Calculations on rhombohedral HfMgO6Sc2 (R-3, #148) with HSEsol yield a theoretical band-gap energy of 6.48 eV.

With GGA-PBEsol, we obtain for tetragonal InRu2Sn (P4/mmm, #123) a theoretical band-gap energy of 0.00 eV.

Calculations on monoclinic Hg2MgS4Sn (Cm, #8) with HSE06 (remark: doubtful) yield a theoretical band-gap energy of 0.84 eV.

With LDA, we obtain for YCs2BiSeS3 (Pm) a theoretical band-gap energy of 1.74 eV.

With SCAN+rVV10, we obtain for α-SSn (Pnma, #62) (-3% isotropic strain within the (001) plane) a theoretical band-gap energy of 0.89 eV. In the lab, unstrained SSn (orthorhombic, Pnma) shows a band gap of 1.1 eV (approximate).

Calculations on trigonal As2Bi4Se3 (P-3m1, #164) (-1% strain applied along the [1-100] axis) with LDA yield a theoretical band-gap energy of 0.32 eV.

With HSE06, we obtain for rhombohedral RbScTe2 (R-3m, #166) (-0.5% strain applied along the [1-100] axis) a theoretical band-gap energy of 1.61 eV.

With HSE12, we obtain for orthorhombic OTi6 (Cmmm, #65) a theoretical band-gap energy of 0.00 eV.

With HSE06, we obtain for rhombohedral BiGe2SbTe5 (R3m, #160) a theoretical band-gap energy of 0.41 eV.

With GGA-PBEsol, we obtain for Ba2LuNbO6 (Fm-3m) a theoretical band-gap energy of 2.97 eV.

Calculations on monoclinic ordered Sc0.75Al0.25N (C2/m, #12) with B3LYP yield a theoretical band-gap energy of 1.80 eV.

Calculations on trigonal NbNi2TiZn2 (P-3m1, #164) (+1% strain applied along the [1-100] axis) with rMS-RPBEl yield a theoretical band-gap energy of 0.00 eV.